Mo2CrVN4 (P-3m1, No. 164), 2 + 2 superlattice | LDA (remark: doubtful) | density of states within about 0.4 eV of the Fermi level 0.581 states/eV per atom
InAlAs2 (Pmc21) | vdW-DF-C09 | hole mass (harmonic mean over directions) 0.160 m_e
HfSeTe, isolated sheet, two layers, turned 180°, Te over Te | LDA | density of states within about 0.2 eV of the Fermi level 0.241 states/eV per atom
SiGeN2O (Cm, No. 8), 1 + 1 superlattice | GGA-PBE | mean distance from Si to its 4 nearest neighbours 1.724 Å | mean distance from Ge to its 4 nearest neighbours 1.838 Å
GaS, isolated sheet, two layers, parallel, S over S | r²SCAN+D3(BJ) | electron affinity 3.70 eV
SnGeS2Se2 (P3m1, No. 156), 1 + 1 superlattice | PBE+D3(BJ) | volume 22.4 Å³ per atom
In6PNAs4 (Pmm2, No. 25), 1 + 1 superlattice | SevenNet-l3i5 (machine-learned potential) | shear modulus (Hill average) 24.52 GPa | Young's modulus (Hill average) 63.55 GPa | Poisson's ratio (Hill average) 0.296 | Vickers hardness (empirical estimate) 3.702 GPa | longitudinal speed of sound in a polycrystal 3.941 km/s | transverse speed of sound in a polycrystal 2.122 km/s
Co3Mn (Pmm2, No. 25) | MEAM (force field) | bulk modulus 188 GPa
CoI2, isolated sheet, two layers, turned 180°, I over I | LDA | density of states within about 0.2 eV of the Fermi level 0.856 states/eV per atom | spin polarisation near the Fermi level 89.51 % | largest spin moment on one atom 0.847 μB
In2SeS, sheet, two layers, turned 180°, Se over S | PET-MAD-S 1.6+D3(BJ) (machine-learned potential) | binding energy of the two layers 0.150 J/m²
Al2GaInN4 (I-4, No. 82), 3 + 3 superlattice | optB88-vdW | theoretical band gap 2.05 eV
PdPtGe2 (Pmc21, No. 26) | GGA-PBE | lattice constant a 3.697 Å | lattice constant b 6.248 Å | lattice constant c 5.801 Å | density 11.07 g/cm³ | mean distance to the nearest neighbour 2.514 Å | mean distance from Pd to its 10 nearest neighbours 2.767 Å
Zr3CN (R3m) | GGA-PBEsol | density of states within about 0.4 eV of the Fermi level 0.543 states/eV per atom
Bi2MnTe4, isolated sheet, two layers, parallel, Te over Te | PBE+D3(BJ) | theoretical band gap 0.51 eV
GeSiO4 (I41md, No. 109) | GGA-PBEsol | energy of formation -2.28 eV per atom
rock-salt CaSe | PBE+rVV10L | volume 26.0 Å³ per atom
tetragonal BaNi2As2 (I4/mmm) | GGA-PBE | volume 20.5 Å³ per atom
Nb2KRbO6 (P4mm, No. 99), 1 + 1 superlattice | GGA-PBEsol (remark: doubtful) | mean electron mass 0.45 electron masses
Hg2Nb3Zr3 (R-3, No. 148), 2 + 2 superlattice | GGA-PBEsol | volume 19.4 Å³ per atom
CdInAlS4, sheet, two layers, parallel, S over S | RPBE+D3 | theoretical band gap 1.04 eV
BSb, sheet, two layers, turned 180°, Sb over Sb | HSE | theoretical band gap 0.00 eV
WMoGe2Si2 (Aem2, No. 39), 2 + 2 superlattice | MACE-MPA-0 (machine-learned potential) | bulk modulus 201 GPa
ZrNbCN (P4mm), 4 + 4 superlattice | GGA-PBE | volume 11.8 Å³ per atom
Co4WTi (F-43m, No. 216) | GGA-PBE | volume 12.1 Å³ per atom
PdPtSi2 (Pmc21, No. 26) | SCAN | density of states within about 0.4 eV of the Fermi level 0.247 states/eV per atom
Al2InGaP2As2 (R3m), 2 + 2 superlattice | LDA | hole mass (harmonic mean over directions) 0.223 m_e
RhCo (P4/mmm, No. 123), 1 + 1 superlattice | GGA-PBE | density of states within about 0.4 eV of the Fermi level 1.594 states/eV per atom | spin polarisation near the Fermi level -14.98 % | largest spin moment on one atom 1.630 μB
NiCoGeSi (Pmn21, No. 31), 2 + 2 superlattice | GGA-PBE | mean distance from Co to its 10 nearest neighbours 2.527 Å
CoBr2, isolated sheet | LDA+U | net moment 1.00 μB per atom
SnSSe (C2/m, No. 12) | PBE+D3(BJ) | lattice constant a 13.48 Å | lattice constant b 3.758 Å | lattice constant c 6.492 Å | density 5.280 g/cm³ | mean distance to the nearest neighbour 2.629 Å | β of the conventional cell 118.5 °
Al2Pt2SrBa (Pmm2, No. 25), 1 + 1 superlattice | PET-OMat-S (machine-learned potential) | shear modulus (Hill average) 11.34 GPa | Young's modulus (Hill average) 31.69 GPa | Poisson's ratio (Hill average) 0.397 | longitudinal speed of sound in a polycrystal 3.075 km/s | transverse speed of sound in a polycrystal 1.273 km/s | elastic Debye temperature 143.9 K
RuAlBi2O6 (R3, No. 146), 1 + 1 superlattice | GGA-PBE (remark: doubtful) | density of states within about 0.4 eV of the Fermi level 0.365 states/eV per atom | spin polarisation near the Fermi level -72.24 %